Calculated properties

r2SCAN on r2SCAN+rVV10 geometries run on bare anatase TiO2(101), surface O atom (bonded to 3 Ti, and to Al of the adsorbate; 1.2 Å below the adsorbate-free surface's top heavy atom) beside the adsorbed product of the step AlMe2* → AlMe* + Me* (earlier: AlMe3 monomer dissociates at its bond to Me), coverage 0.86 per nm² (remark: the product may have lower forms) finished: Bader charge of O (ground state) = -1.39 e, Bader charge of O (with the core hole, counting its charge) = -0.87 e
r2SCAN on r2SCAN+rVV10 geometries run on hydroxyl-covered hexagonal La2O3(0001) bearing 10.0 OH groups per square nanometer, surface O atom (bonded to O and 5 La; 3.4 Å below the adsorbate-free surface's top heavy atom) beside reacted Cl2 (split into 2 × Cl (on La)), adsorbed at an areal density of 0.83/nm² (remark: one of several forms of this termination; the surface is metastable, as it has a lower form; other products may be lower) finished: Bader charge of O (ground state) = -0.77 e
r²SCAN run on m-HfO2(010) with TiN(001) top and bottom electrodes and 3.7 additional O atoms per nm², O atom (bonded to 2 Hf at 1.97 to 2.12 Å and 1 La at 2.25 Å; bonded to the added La; 4.4 Å into the monoclinic HfO2(010) from the electrode's outer plane) at La on Hf's site (2.8 Å into the monoclinic HfO2(010) from the electrode's outer plane) in a stack (remark: one small model of the interface) finished: Bader charge of O (ground state) = -1.31 e, gain of electrons on the atom with a core hole (in the bands within about 1 eV of the Fermi level) = 0.00
r²SCAN run on monoclinic zirconium(IV) oxide [P2_1/c, #14], substitutional C impurity at the O site neighboring a substitutional Mg impurity at the Zr site (C_O–Mg_Zr), charge state -2, at the O site coordinated by 3 Zr at 2.05–2.16 Å finished: Bader charge of O (one atom 2.9 Å from the defect's centre) = -1.29 e, Bader charge of O (one atom 3.0 Å from the defect's centre) = -1.20 e, Bader charge of O (mean over 2 atoms 3.3 Å from the defect's centre) = -1.34 e, Bader charge of O (one atom 3.5 Å from the defect's centre) = -1.35 e, Bader charge of Zr (one atom 3.7 Å from the defect's centre) = 2.54 e, Bader charge of O (mean over 2 atoms 3.8 Å from the defect's centre) = -1.38 e
r²SCAN run on C-type yttrium sesquioxide, substitutional Ge impurity at the Y site neighboring an O monovacancy (Ge_Y–V_O), charge -1, on the Y site with 6 O at 2.25 to 2.33 Å, atom: O with 1 Ge at 1.91 Å and 3 Y at 2.32 to 2.36 Å, 1.9 Å from the defect finished: Bader charge of O (ground state) = -1.40 e, change in the Bader charge of O (from the perfect crystal) = 0.07 e
r2SCAN on r2SCAN+rVV10 geometries run on α-cristobalite SiO2(101) with 4.9 single silanols per nm², O atom (in C6H15O6Si; bonded to H and O; accepting an H bond from O, donating an H bond to O) of the adsorbed product of the step O-Si(OEt)3* + O3 → O-Si(OEt)2(OCHMe-OOOH)* (earlier: Si(OEt)4 binds at O-H and loses OEt as EtOH), coverage 0.61 per nm² (remark: the product may have lower forms; less sure, as electrons probably drifted into a level that the hole pulls down) finished: Bader charge of O (with the core hole, counting its charge) = -0.42 e, adsorbate's gain of Bader electrons with the core hole (which overstates the charge transfer) = 0.08
r2SCAN on r2SCAN+rVV10 geometries run on hydroxylated alpha-phase Al2O3 (0001) with 15.3 × 10¹⁴ bridging OH groups per cm², surface O atom (bonded to 2 Al, and to Ta of the adsorbate; 0.1 Å above the adsorbate-free surface's top heavy atom; one of 2 alike) beside the adsorbed product of the step O-H* + O-TaCl4* → (O)2TaCl3* + HCl (earlier: TaCl5 binds at O-H and loses Cl as HCl), adsorbed at an areal density of 0.73/nm² (remark: the product may have lower forms) finished: Bader charge of O (ground state) = -1.34 e, Bader charge of O (with the core hole, counting its charge) = -0.82 e
r2SCAN on r2SCAN+rVV10 geometries run on clean MgO(100) surface, O atom (bonded to C; O-C 1.14 Å; one of 2 alike) of intact adsorbed Mo(CO)6, adsorbed at an areal density of 0.71/nm² (remark: a bond of the surface opens) finished: Bader charge of O (ground state) = -1.14 e, Bader charge of O (with the core hole, counting its charge) = -0.68 e, adsorbate's gain of Bader electrons with the core hole (which overstates the charge transfer) = 0.12
r²SCAN run on bixbyite In2O3 [Ia-3], Mg on In's site next to W on In's site, charge +2, on the In site with 6 O at 2.18 Å and the In site with 6 O at 2.13 to 2.23 Å finished: Bader charge of O (one atom 1.3 Å from the defect's centre) = -1.28 e, Bader charge of O (one atom 1.4 Å from the defect's centre) = -1.17 e, Bader charge of O (one atom 2.5 Å from the defect's centre) = -1.33 e, Bader charge of O (one atom 2.7 Å from the defect's centre, the lower in value of 2 sorts there) = -1.32 e, Bader charge of O (one atom 2.7 Å from the defect's centre, the higher in value of 2 sorts there) = -1.19 e, Bader charge of O (one atom 2.8 Å from the defect's centre) = -1.26 e
r2SCAN on r2SCAN+rVV10 geometries run on dimerized Si(100) (2×1) with a monolayer of F, one on each dimer atom, O atom (in C5H2F6O2; bonded to C, and to Si of the surface; accepting an H bond from O) of reacted hexafluoroacetylacetone (enol) (inserted into a surface Si-Si bond), adsorbed at an areal density of 0.85/nm² (remark: other products may be lower) finished: Bader charge of O (ground state) = -1.40 e, Bader charge of O (with the core hole, counting its charge) = -0.82 e, adsorbate's gain of Bader electrons with the core hole (which overstates the charge transfer) = 0.27
r2SCAN on r2SCAN+rVV10 geometries run on Ru(0001)-p(2×2)-O (θ = 1/4, hcp sites), surface O atom (bonded to 3 Ru, and to Si of the adsorbate; 0.1 Å above the adsorbate-free surface's top heavy atom) beside intact adsorbed SiI4, adsorbed at an areal density of 0.99/nm² (remark: at best metastable, as a reacted form is lower) finished: Bader charge of O (ground state) = -1.34 e, Bader charge of O (with the core hole, counting its charge) = -0.90 e
r²SCAN run on HfSiO4 [I41/amd], F on O's site next to Y on Hf's site, charge 0 finished: Bader charge of O (one atom 2.2 Å from the defect's centre) = -1.50 e, Bader charge of O (mean over 2 atoms 2.4 Å from the defect's centre) = -1.50 e, Bader charge of O (mean over 2 atoms 2.5 Å from the defect's centre) = -1.51 e, Bader charge of Si (one atom 2.8 Å from the defect's centre) = 3.19 e, Bader charge of Hf (one atom 3.0 Å from the defect's centre) = 2.73 e, Bader charge of O (mean over 2 atoms 3.2 Å from the defect's centre) = -1.50 e
r2SCAN on r2SCAN+rVV10 geometries run on hydroxylated monoclinic HfO2(-111), with 2.3 terminal OH, 2.3 bridging OH and 2.3 H2O per nm², surface O atom (bonded to H and Hf, and to Zr of the adsorbate; 0.1 Å below the adsorbate-free surface's top heavy atom) beside the adsorbed product of the step O-H* + Zr(NMe2)4 → O-Zr(NMe2)3* + HNMe2, coverage 0.76 per nm² (remark: the product may have lower forms) finished: Bader charge of O (ground state) = -1.33 e, Bader charge of O (with the core hole, counting its charge) = -1.00 e
r2SCAN on r2SCAN+rVV10 geometries run on bare GaN(10-10), O atom (bonded to H and C; donating an H bond to N) of intact adsorbed HCOOH, coverage 1.01 per nm² (remark: at best metastable, as a reacted form is lower) finished: Bader charge of O (ground state) = -1.23 e, Bader charge of O (with the core hole, counting its charge) = -0.76 e, adsorbate's gain of Bader electrons with the core hole (which overstates the charge transfer) = 0.34
r²SCAN run on rutile germanium(IV) oxide [P4_2/mnm, #136], substitutional Al impurity at the Ge site neighboring a substitutional Sb impurity at the Ge site (Al_Ge–Sb_Ge), q = 0 finished: Bader charge of O (mean over 2 atoms 1.2 Å from the defect's centre) = -1.36 e, Bader charge of O (mean over 2 atoms 2.4 Å from the defect's centre) = -1.36 e, Bader charge of O (mean over 2 atoms 2.5 Å from the defect's centre) = -1.30 e, Bader charge of O (mean over 2 atoms 3.1 Å from the defect's centre) = -1.39 e, Bader charge of O (mean over 2 atoms 3.2 Å from the defect's centre) = -1.29 e, Bader charge of O (mean over 2 atoms 3.7 Å from the defect's centre) = -1.30 e
r²SCAN run on added oxygen atom in amorphous Ni50Zr50, in one cell, at the highest saddle of the easiest endless path, with nearby atoms Ni 1.99, Zr 2.08, Zr 2.21, Zr 2.46, Zr 2.50 Å away (remark: a learned potential made the glass) finished: Bader charge of O = -1.35 e, rough partial volume of O = 4.7 Å³, largest displacement of a host atom (one of Ni) = 0.49 Å